Calculated properties

We ran RPBE on nickel germanide (NiGe) [Pnma] (MnP-type, b < a < c, uniaxial tension along [001], all other stress components relaxed) and found that its true tensile stress (at 1% tensile strain) is 0.95 GPa, its true tensile stress (at 2.5% tensile strain) is 2.17 GPa, its true tensile stress (at 5% tensile strain) is 4.21 GPa, its true tensile stress (at 7.5% tensile strain) is 5.95 GPa, its true tensile stress (at 8.8% tensile strain) is 6.46 GPa and its true tensile stress (at 10% tensile strain) is 6.59 GPa.
We ran HSE06 on C on Si's site next to Ge on Si's site in β-Si3N4 [P63/m] (net spin 0 μB at charge -2 and 1 μB at charge -3, in a metastable form at charge -2) (remark: one charge is never the lowest (negative U)) and found that its mass-weighted displacement ΔQ between the charge states (-2/-3) is 5.42 amu^½ Å and its largest displacement of an atom between the charge states (-2/-3) is 0.91 Å.
When layered hexagonal (held flat) AlN with Mg on 16.7% of the cation sites and Hf on 16.7% of the cation sites (clamped to the wurtzite phase's (0001) plane at -2% biaxial strain, one quasi-random Al32Mg8Hf8N48 cell) is calculated with HSE06 on r²SCAN+rVV10 geometries (remark: this method missed its lab check), the calculated band gap (counting any defect levels) is 2.02 eV.
When a C atom (bonded to H and 2 C; C-C 1.36 to 1.48 Å) of intact adsorbed Pt(MeCp)Me3 on Ge(100)-p(2×2) (clean, buckled dimers) (surface coverage 0.78 nm⁻²) is calculated with PBEsol ΔSCF on r²SCAN+rVV10 geometries (remark: its lab check passed, but had no case like this; partly dissociated, with a bond stretched by over 18%; at best metastable, as a reacted form is lower; less sure, as electrons probably drifted into a level that the hole pulls down), the core-level C 1s binding energy (from the vacuum level of the adsorbate-free surface, calibrated to one measured line) is 288.87 eV.
When Si-Si bond cleavage in Si(OH)3-SiH2SiH3 (a cluster model of silicon) by OH⁻ in aqueous solution (with 3 extra explicit water molecules and 1 M etchant, via an associative route) is calculated with B3LYP-D4/C-PCM (remark: this method missed its lab check), the Gibbs energy rise at 25 °C (between the two points that set ωB97M-V's barrier) is 63.1 kJ/mol.
We ran HSE06 ΔSCF on an O atom (bonded to 1 Al at 1.80 Å, 1 Ga at 1.90 Å and 2 Zn at 2.01 to 2.19 Å; 2.6 Å from the defect's centre; 0.4 Å into the amorphous Al2O3 from the interface) at an O vacancy with added N (charge +2; spin moment 1 μB; 0.6 Å into the amorphous InGaZn4O7 from the interface) in a stack of amorphous Al2O3 on an amorphous InGaZn4O7 substrate (remark: atoms' shifts narrowly missed their lab check; one small model of the interface; the mean of any spin-split line; includes a wider rearrangement of the stack) and found that its core-level O 1s binding-energy shift (relative to the mean line inside the amorphous Al2O3 without the defect) is 0.59 eV.
When a Si atom (bonded to 3 H and N, and to 2 Cu of the surface) of intact adsorbed SiH3(NEt2) on bare (111)-oriented copper surface (surface coverage 1.14 nm⁻²) is calculated with r²SCAN+rVV10, the shortest bond length Si-H is 1.49 Å, the longest bond length Si-H is 1.67 Å, the bond length Si-N is 1.79 Å, the bond length Si-Cu (to the surface) is 2.32 Å and the height above the adsorbate-free surface's top heavy atom is 1.9 Å.
We ran r²SCAN+rVV10 on r²SCAN geometries on cleavage along the (100) plane of Pt3Ti [Pm-3m] (L1₂ structure, asymmetric cut across a 1.96 Å interlayer gap, Pt and Ti outermost on one side, only Pt on the other) (remark: not checked against measurements) and found that its relaxed work of separation (both faces together, in the 1×1 cell) is 5.38 J/m², its rigid work of separation (both faces together, unrelaxed) is 5.67 J/m² and its peak traction (in rigid separation, estimated at r2SCAN's peak opening) is 36.9 GPa.
We ran DD-r²SCAN on a hydrogen interstitial in θ-aluminium oxide (total spin moment of 0 μB in the +1 charge state and 1 μB in the 0 charge state) (remark: one charge is never the lowest (negative U); such barriers missed their lab check, and real ones can be far lower) and found that its classical capture barrier from the configuration-coordinate curves (hole capture at charge 0) is 0.39 eV.
When the H interstitial near the interfaces of a Hf0.5Zr0.5O2/SiO2/Si(001) gate stack (0.7 Å into the amorphous SiO2 from interface 2, the first interface of SiO2 with Hf0.5Zr0.5O2, bonded to 1 O at charge +1, bonded to 1 Hf + 1 Zr at charge -1) is calculated with r²SCAN (remark: one site in one model; one charge is only metastable; the H stays a proton, with its electrons on the stack's own atoms; its depth differs with its charge; the same calculation in HSE06 missed its lab check), the transition level above valence band of Si (0/-1) is -0.77 eV.
When vacancy-assisted titanium migration in ruthenium aluminide (RuAl) [Pm-3m] (Ti substituting for Ru together with an Ru vacancy as the initial state, whose lowest-energy solute-vacancy complex places Ti on an Al site) is calculated with optB86b-vdW on r²SCAN geometries (remark: not checked against measurements; the host rearranges differently round the pair and the lone vacancy), the solute-vacancy binding energy (positive if they attract) is 0.49 eV.
When bond scission in MoN(PF3)2* to give MoN(PF3)* and PF3* on a β-Mo2N(001) slab terminated by Mo and N atoms is calculated with harmonic transition-state theory on RPBE//rev-vdW-DF2 (remark: a ligand is bound by another atom than usual; the barrier may be too low, as DFT didn't follow the whole path; an earlier saddle may be higher), the log10 of the backward rate constant in s⁻¹ (300 °C, per site at unit coverages) is 4.9.
When the reaction N-H* + WF6 → N-WF5* + HF (first ligand exchange) on α-cristobalite SiO2(101) with 4.9 NH2 per nm² (1.63 nm² cell) is calculated with HSE06-D3(BJ)//r²SCAN+rVV10 (remark: not checked against measurements; the surface is metastable, as it has a lower form), the adsorption energy before reaction (negative if bound) is -0.88 eV, the reaction energy (from the separated reactants to the separated products) is 0.07 eV, the reaction energy (from the separated reactants to the separated products, at the best site found) is -0.05 eV, the reaction energy (from the separated reactants to the adsorbed products, before desorption) is -0.63 eV and the desorption energy of the gaseous product is 0.70 eV.
When the aluminum-titanium pair (Al_Mg–Ti_Mg) in B1 magnesia (charge +1, spin 1, about C2v symmetry, nucleus: O with 6 Mg at 2.10 Å, 4.71 Å from the atom with the most spin, mean of 2 alike) is calculated with r²SCAN on HSE06 geometries (remark: in a test radical the isotropic part was over 25% off the all-electron value), the isotropic ¹⁷O hyperfine coupling a is -0.71 MHz and the axial ¹⁷O hyperfine coupling b (A∥ = a + 2b) is -0.13 MHz.
When an O atom (bonded to 2 In and 2 Ga; to 1 In and 2 Ga without the defect; 2.94 Å from the defect) at an O vacancy holding one H (charge +1; as H on metal; the missing O was bonded to 1 In, 2 Ga and 1 Zn; nearest metals Ga at 1.8 Å, Zn at 2.2 Å, In at 2.4 Å, Ga at 3.1 Å and Zn at 3.5 Å) in amorphous In-Ga-Zn-O (In:Ga:Zn = 2:3:1) is calculated with HSE06 on r²SCAN geometries (remark: such values missed their lab check; a learned potential made the glass; includes a lasting rearrangement of the glass), the quadrupole coupling C_Q of ¹⁷O is 2.81 MHz.
We ran BEEF-vdW on rescaled rev-vdW-DF2 geometries on N migration toward the interior of iridium at its stepped (211) surface (5.5 nitrogen adatoms per square nanometer (4 per cell), all left on the surface but the most weakly bound, which moves from its best buried site no deeper than 2.15 Å to its best site 2.15 to 4.3 Å deep) (remark: not checked against measurements) and found that its overall barrier (without zero-point energy) is 2.38 eV.
We ran HSE06 ΔSCF on r²SCAN+rVV10 geometries on a C atom (bonded to 3 H and Pt; one of 3 alike) of intact adsorbed Pt(MeCp)Me3 on amorphous InGaZnO4 with a surface OH density of 6.9 nm⁻² (surface coverage 0.86 nm⁻²) (remark: not checked against measurements; one small patch, and a learned potential made the glass; the surface is metastable, as it has a lower form; partly dissociated, with a bond stretched by over 18%; a bond of the surface opens) and found that its core-level C 1s binding-energy shift (relative to C bonded to 3 H and Pt in gaseous Pt(MeCp)Me3) is -0.37 eV.
When an intermediate of the gas-phase oxidative addition RuH2(PF3)3 + SiH2Cl2 → RuH3(SiHCl2)(PF3)3 (singlet, with both the old and the new bonds) is calculated with ωB97X-D3(BJ), the entropy at 298 K and 1 bar relative to the separated reactants is -184.1 J/(mol K), the H-Si distance (shorter additional bond between the two reactants) is 2.02 Å, the H-Si Mayer bond order (shorter additional bond between the two reactants) is 0.23, the H-Si distance (longer additional bond between the two reactants) is 2.05 Å, the H-Si Mayer bond order (longer additional bond between the two reactants) is 0.21 and the total Hirshfeld charge on the first reactant's atoms is 0.18 e.
We ran r²SCAN on a Zn atom (bonded to 3 O; 3.02 Å from the defect) at an O vacancy (charge +2; the missing O was bonded to 2 Ga and 1 Zn; nearest metals Zn at 2.6 Å, Zn at 3.0 Å, Ga at 3.1 Å, Ga at 3.2 Å and Ga at 3.6 Å) in amorphous Ga-Zn-O with Ga:Zn = 2:1 (remark: not checked against measurements; a learned potential made the glass; without the cell's charged background, about 0.2 eV higher per unit of positive charge; with the core hole its sign may differ) and found that its initial-state Zn 1s binding-energy shift (relative to its element's mean in the defect-free film) is 0.53 eV and its initial-state Zn 1s binding-energy shift (relative to the same atom without the defect) is -0.24 eV.
When GaN (wurtzite), Mg content 6.25% and W content 2.08% of cation sites (cell relaxed to zero stress, single Ga44Mg3WN48 SQS, all units switched together via the layered hexagonal phase) is calculated with GGA-PBEsol (remark: the same calculation in r2SCAN+rVV10 missed its lab check; real films switch at far lower fields), the intrinsic coercive field from the path's steepest slope (forward) is 34.6 MV/cm and the intrinsic coercive field from the path's steepest slope (backward) is 35.6 MV/cm.
We ran PBE0-D3(BJ) on r²SCAN+rVV10 geometries on the reaction Si-C + CH3OH → Si-OCH3 + H-C of one molecule with one Si-C bond in amorphous Si40C44H60 (SiC:H, [H] = 42 at.%) (one Si–C site (1.91 Å) chosen for a low transition state, Si attacked and bonded to 1 H and 3 C, C leaving and bonded to 1 H and 3 Si at 101°, 103° and 131° to the bond) (remark: barely checked against measurements; the glass is a bond-switching model; probably about 0.2 eV too low, to judge by coupled cluster on molecules) and found that its transition-state energy (relative to the free gas and the empty glass) is 1.36 eV and its activation barrier (from the molecule's lowest state beside the bond) is 1.16 eV.
We ran PBE0-D3(BJ) on r²SCAN+rVV10 geometries on the reaction B-C + HBr → B-Br + H-C of one molecule with one B-C bond in a-SiBCN (8 at.% H, Si28B24N54C8H10 supercell) (lowest of all such bonds tested) (remark: barely checked against measurements; the glass is a bond-switching model; this glass's gap and easiest reactions may be those of defects; probably about 0.2 eV too low, to judge by coupled cluster on molecules; the molecule may have easier ways to react) and found that its transition-state energy (relative to the free gas and the empty glass) is 1.26 eV.
We ran a mean-field microkinetic model on rev-vdW-DF2 (worse than guessing on published processes) on plasma-free (thermal) ALD of Mo on Mo(110) (pulse order: CpMo(CO)2(π-allyl), NH3, H2) (doses: 10 Pa for 2 s then 100 Pa for 10 s then 100 Pa for 10 s, with 5 s purges) (remark: this model missed its lab check; the precursor already loosens a ligand as it lands; the model has no sink for the precursor's carbon, so any that stays limits growth; no growth of Mo, with solid MoC favoured; that may be false, as this functional puts deposition too far uphill) and found that its net Mo growth per cycle (100 °C) is 0.00 atoms/nm².
When aqueous hydrolysis of the Si–O bond in the Ga silicate model cluster SiF3-OGa(OH)2(H2O) with the assistance of H3PO4 (with 3 extra explicit water molecules and 1 M etchant, via an associative route) is calculated with r²SCAN-D4/SMD//B3LYP-D4 (remark: this method missed its lab check; includes the metal's uptake of water; the metal may hold too few waters; forms with a further bridge, which can be much lower, were left out), the Gibbs energy of the reactant complex relative to the separated reactants (25 °C) is -36.2 kJ/mol, the Gibbs energy of the first transition state relative to the separated reactants (Si-O forms, 25 °C) is -0.6 kJ/mol, the Gibbs energy of the first intermediate relative to the separated reactants (adduct, 25 °C) is -12.8 kJ/mol, the Gibbs energy of the second transition state relative to the separated reactants (2 H transfers, 25 °C) is -10.1 kJ/mol, the Gibbs energy of the second intermediate relative to the separated reactants (adduct, 25 °C) is -23.9 kJ/mol and the Gibbs energy of the product complex relative to the separated reactants (25 °C) is -35.2 kJ/mol.
We ran one-shot HSE06 on r²SCAN+rVV10 orbitals and geometries on a freestanding (010) film of orthorhombic TiO2 (brookite, space group Pbca) with a thickness of 6 cation layers (H2O adsorbed on both surfaces at 5 per 47 Å² each, indexed to lattice parameters 9.2, 5.4 and 5.1 Å) (remark: not checked against measurements; these methods wrongly put other TiO2 phases below rutile) and found that its energy relative to the bulk rutile (P42/mnm) phase and free H2O at 0 K is -138.7 meV per cation and its energy of the crystal that it was cut from relative to the bulk rutile (P42/mnm) phase is -42.7 meV per cation.
When tungsten on a lattice site in carbon (C) [Fd-3m] (charge 0, spin 1, about Td symmetry, nucleus: W with 12 C at 1.86 to 2.59 Å, part of the defect and with the most spin) is calculated with PBEsol on HSE06 geometries (remark: transition-metal guests' couplings missed their lab check; the orbital term is left out, and may be large; the isotropic part lacks core polarization), the axial ¹⁸³W hyperfine coupling b (A∥ = a + 2b) is 0.00 MHz.
We ran rev-vdW-DF2//r²SCAN+rVV10 on the reaction N(surface) + 3 HF(g) → 3 F(surface) + NH3(g) on initially bare NbN(100), after replacing 1.3 N per nm² by 3 F each (0.78 nm² slab cell) (remark: not checked against measurements) and found that its mean reaction energy (from zero up to this coverage) is -3.47 eV.
When the nearest metal to an H on metal at an O vacancy holding one H (charge -1; with two electrons trapped on metals) in amorphous In-Ga-Zn oxide (In:Ga:Zn = 4:1:1) is calculated with r²SCAN (remark: such values missed their lab check; a learned potential made the glass; most sites may ionize in a larger cell; some sites aren't minima in HSE06; most sites are probably less stable than at charge +1), the size of the quadrupole coupling C_Q of ⁷¹Ga (mean over 4 sites where that is Ga) is 16.5 MHz, the size of the quadrupole coupling C_Q of ⁷¹Ga (lowest of 4 sites where that is Ga) is 8.5 MHz, the size of the quadrupole coupling C_Q of ⁷¹Ga (highest of 4 sites where that is Ga) is 29.7 MHz and the scatter (1σ) of the size of the quadrupole coupling C_Q of ⁷¹Ga (over 4 sites where that is Ga) is 10.0 MHz.
When a shorted MFM stack of TiC(110)/o-Hf0.5Zr0.5O2(001) (Pca21)/TiC(110) (8 cation planes thick, ordered alloy, rock-salt TiC strained to fit the film, single domain, polarization counted from cubic fluorite) is calculated with RPBE on r²SCAN+rVV10 geometries (remark: not checked against measurements; an electrode reconstructed; an interface reacted), the out-of-plane electric field in the film (negative if it opposes the polarization) is -2.9 MV/cm.
When Ti on Hf's site next to Y on Hf's site in HfZrO4 [Pc] (polar orthorhombic phase, Hf and Zr in alternate (001) planes, charge 0, spin 1/2, about C1 symmetry, nucleus: Y with 7 O at 2.14 to 2.55 Å, part of the defect, 4.67 Å from the atom with the most spin) is calculated with PBEsol on HSE06 geometries (remark: a lower, rearranged state exists), the net spin on the atom (in its Voronoi cell) is 0.003 electrons.
When a monoclinic P21/c Hf0.5Zr0.5O2 (001) film sandwiched between short-circuited Pt(110) electrodes (8 cation planes thick, ordered alloy, clamped to the polar phase's lattice, twofold axis a along the polar phase's long axis, fcc Pt strained to fit the film, abrupt single-domain model, at the narrower of its two interfaces) is calculated with r²SCAN+rVV10 (remark: not checked against measurements; the electrode is strained by up to 5.7%; an electrode reconstructed), the distance from the film's outermost cations to the electrode's first plane is 2.57 Å, the buckling of the electrode's first plane is 0.90 Å, the Bader charge of the nearer half of the electrode is -0.54 e/nm², the mean Bader charge of the film's outermost O is -1.15 e and the greatest height of the film's O beyond its outermost cations is 1.19 Å.
When a Zn atom (bonded to 4 O; to 5 O without the defect; 2.23 Å from the defect) at an O vacancy holding two H (charge +2; as one H on metal and a hydroxyl; the missing O was bonded to 2 In, 1 Ga and 1 Zn; nearest metals In at 2.2 Å, Zn at 2.2 Å, In at 2.3 Å, Ga at 2.3 Å and In at 3.4 Å) in amorphous In-Ga-Zn oxide (In:Ga:Zn = 5:1:3) is calculated with r²SCAN (remark: not checked against measurements; a learned potential made the glass; without the cell's charged background, about 0.2 eV higher per unit of positive charge; with the core hole its sign may differ), the initial-state Zn 1s binding-energy shift (relative to its element's mean in the defect-free film) is 0.67 eV and the initial-state Zn 1s binding-energy shift (relative to the same atom without the defect) is 0.66 eV.